fluorinated (-111) facet of m-HfO2 (θ_F = 18.3 nm⁻²), W atom (bonded to 6 C) of intact adsorbed W(CO)6, adsorbed at an areal density of 0.76/nm² by HSE06 ΔSCF on r2SCAN+rVV10 geometries (remark: its lab check passed, but had no case like this; the surface is metastable, as it has a lower form; its calibration, in a metal, may not carry over; a bond of the surface opens; less sure for a transition metal in a compound) => BE(W 4f7/2) relative to E_vac of the surface prior to adsorption (single-line experimental calibration) 37.74 eV
freestanding (110)-oriented rutile TiO2 (P42/mnm) film 6 cation layers thick, 2×1 cell, bare, 1 La_Ti + 1 H_i per 38 Å² cell, dopants in the middle layers by r2SCAN on r2SCAN+rVV10 geometries (remark: not checked against measurements) => solution energy (taking up hexagonal La2O3 and H2O and giving off rutile TiO2) 1.531 eV per La, doping-induced change in vacuum-level offset (absolute value) 1.81 eV
Zn_Al point defect close to the interface of amorphous Al2O3 on amorphous In3GaZn2O8, site in the amorphous Al2O3 film, 1.2 Å off interface 2, CN = 4 (O) by hybrid DFT (HSE06) (remark: one site in one model) => total spin magnetic moment (q = 0) 1 μB, d_min of the Zn atom (bond to O, q = 0) 1.888 angstrom, IAO atomic charge of Zn for the defect in charge state 0 1.54 e, maximum Hirshfeld spin moment on a single atom (O), charge state 0 0.53 μB
a-InZnO (In:Zn = 1:2), O atom (bonded to 1 In and 3 Zn; 2.55 Å from the defect) at interstitial H (charge -1; as H on metal; nearest metals Zn at 1.6 Å, In at 1.8 Å, Zn at 2.3 Å, Zn at 3.3 Å and In at 3.4 Å) by LAK on r2SCAN geometries (remark: such values missed their lab check; a learned potential made the glass; usually not the lowest form at this charge) => C_Q (e²qQ/h) of ¹⁷O -1.58 MHz
Ni(tmeda)Cl2 adsorbed on Ni/Si-terminated NiSi(111) precovered with 7.8 Ni per nm², 1.54 nm² cell, tmeda: tetramethylethylenediamine by rev-vdW-DF2 (remark: an adsorbed state may be short-lived; it may split as it lands) => q_Bader(ads) -0.36 e, change in work function due to adsorption -1.07 eV, highest harmonic vibrational frequency of the adsorbate 3055 cm⁻¹
fluorinated (-111)-oriented slab of monoclinic HfO2 with 18.3 × 10¹⁴ fluorine atoms per cm², reaction Hf* + 4 F* + 4 C2H6(g) → Hf vacancy + Hf(C2H5)4(g) + 4 HF(g) at a top Hf atom (originally bonded to 6 F; already out on the surface, 6.3 Å from its lattice site), after surface restructuring, in a cell of 1.31 nm² by HSE06-D3(BJ)//r2SCAN+rVV10 (remark: r2SCAN+rVV10 missed its lab check on which materials etch; the surface has many rebuilt forms, and lower ones may exist; the surface is metastable, as it has a lower form) => overall reaction energy per removed atom 12.14 eV
a-Al2O3 (7.2 OH/nm²), C atom (in C10H31N5Ta; bonded to 3 H and N; one of 10 alike) of reacted Ta(NMe2)5 (turned into C10H31N5Ta (with H from the slab, on O)), adsorbed at an areal density of 0.45/nm² by HSE06 ΔSCF on r2SCAN+rVV10 geometries (remark: not checked against measurements; one small patch, and a learned potential made the glass; the surface is metastable, as it has a lower form; other products may be lower) => C 1s binding energy shift with respect to C bonded to 3 H and N in gaseous pentakis(dimethylamido)tantalum -0.02 eV
OH-terminated α-cristobalite SiO2(101), 4.9 single SiOH/nm², reaction O-Mn(iPr-amd)* + H2O + H2O → O-Mn(OH)* + HiPr-amd + H2O (co-reactant's ligand exchange; following O-H* + Mn(iPr-amd)2 → O-Mn(iPr-amd)* + HiPr-amd; the grafted Mn is bonded to one O and one OH of the surface; iPr-amd = N,N'-diisopropylacetamidinato), 1.63 nm² simulation cell by r2SCAN+rVV10 => r(Mn-O), bond formed, in the product geometry 1.86 angstrom
the reaction Ru(CH3)F4* + H* → RuF4* + CH4* on Al/Ru-terminated RuAl(110) by harmonic transition-state theory on rev-vdW-DF2 (remark: this method missed its lab check on barriers; the barrier may be far too high, as the top wasn't joined to the reactant; no saddle, as the path falls straight to the products) => lg(k_f/s⁻¹) at 200 °C, site-normalised, unit coverages -0.1, lg(k_f/s⁻¹) at 300 °C, site-normalised, unit coverages 2.3, lg(k_f/s⁻¹) at 400 °C, site-normalised, unit coverages 4.0, log10 k_b (s⁻¹ per site, unit coverages) at 300 °C -1.2
w-AlN, Co_Al center, charge +1, spin 5/2, about C3v symmetry, nucleus: N with 4 Al at 1.89 Å, 4.74 Å from the atom with the most spin, mean of 9 alike by PBEsol on HSE06 geometries => a_iso(¹⁴N) 0.28 MHz, dipolar hyperfine coupling T of ¹⁴N (A∥ = A_iso + 2T) 0.22 MHz, ¹⁴N NQCC 0.12 MHz, N↑ − N↓ in the atom's Voronoi cell 0.016 electrons
rutile (TiO2), Pd_Ti center, charge +1, spin 1/2, about C1 symmetry, nucleus: O with 1 Pd at 1.94 Å and 2 Ti at 2.16 to 2.19 Å, with the most spin by hybrid DFT (HSE06) (remark: a lower, rearranged state exists) => smallest-magnitude principal value of the ¹⁷O hyperfine tensor 63.9 MHz, oxygen-17 hyperfine interaction tensor eigenvalue with the middle absolute value 74.8 MHz, ¹⁷O HFC principal value A_ii (greatest in magnitude) -301 MHz, core-polarization contribution to the ¹⁷O isotropic hyperfine coupling constant 110 MHz
SiGe (F-43m) with Pb on 1.56% of the Si sites (3.7×10²⁰ cm⁻³), ordered alloy, periodic array of neutral dopants, at the undoped r2SCAN lattice, no spin-orbit coupling by DFT (r2SCAN) (remark: not checked against measurements) => height of the L valley above the bottom of the conduction band in the pure host 0.421 eV, L-valley energy relative to the conduction band edge (doped minus undoped) -0.013 eV
amorphous indium gallium zinc oxide with an atomic ratio of In:Ga:Zn = 3:2:1, O atom (of a hydroxyl; neighbours Zn at 2.03 Å (which has 4 O), In at 2.23 Å (5 O), In at 2.24 Å (6 O); H at 0.969 Å; 0.97 Å from the defect) at interstitial H (charge +1; as a hydroxyl; nearest metals Zn at 2.3 Å, In at 2.4 Å, In at 2.6 Å, In at 2.7 Å and In at 3.5 Å), convolved with a 1 eV broadening function, energies calibrated on the observed peak of ZnO by r2SCAN with a full core hole (remark: not checked against measurements; a learned potential made the glass) => oxygen K-edge photoabsorption cross section at peak 1 of 3 1.05 Mb, maximum cross-section σ_max of O K-edge absorption peak 2 of 3 1.15 Mb, O K-edge absorption cross section at the 3rd of 3 peaks 0.74 Mb
HF2⁻-induced splitting of the Hf–N bond in the oxidized hafnium nitride surface model HfF3-NHHf(OH)3 under aqueous conditions, 3 additional explicit water molecules, 1 M etchant, pathway in which the metal first binds the incoming group by ωB97M-V/C-PCM//B3LYP-D4 (remark: this method missed its lab check; includes the metal's uptake of water; the metal may hold too few waters; forms with a further bridge, which can be much lower, were left out) => G(reactant complex) − G(separated reactants) at 25 °C -204.5 kJ/mol, G_rel of the 1st TS (forming Hf–F bond, 25 °C, zero at separated reactants) -183.5 kJ/mol, Gibbs free energy at 25 °C of intermediate Int1 (after the metal binds a new ligand other than water, before bond cleavage) referenced to the infinitely separated reactants -291.9 kJ/mol, ΔG_TS2 (Hf-F bond forming + H transfer, T = 25 °C, relative to the free reactants) -271.6 kJ/mol, free energy of intermediate 2, with the bond unbroken and a new non-aqua ligand on the metal centre, relative to the isolated reactants at 25 °C -340.2 kJ/mol, Gibbs free energy change from the isolated reactants to transition state 3 (hafnium–nitrogen bond scission) at 25 °C -270.6 kJ/mol
dissociation of adsorbed Ti(C6H6) into adsorbed Ti and adsorbed C6H6 on the mixed N/Ti-terminated TiN(100) surface by rev-vdW-DF2 (remark: this method puts whole depositions too far uphill) => reaction energy with each species adsorbed separately 1.68 eV
bare GaN(10-10), surface Ga atom (bonded to 3 N, and to N of the adsorbate; 0.1 Å below the adsorbate-free surface's top heavy atom; one of 2 alike) beside intact adsorbed N2H4, coverage 1.01 per nm² by r2SCAN ΔSCF on r2SCAN+rVV10 geometries (remark: its lab check passed, but had no case like this; its calibration, in a metal, may not carry over) => BE(Ga 2p3/2) relative to E_vac of the surface prior to adsorption (single-line experimental calibration) 1121.97 eV